Computed values

Crystal; Symmetry; Method; Result
ZrSi2; C2/c; HSE06 hybrid DFT; density of states within about 0.4 eV of the Fermi level 0.216 states/eV per atom
CaPd2Ag4; I4/mmm; r2SCAN meta-GGA; "lattice constant a 6.916 Å; lattice constant c 5.413 Å"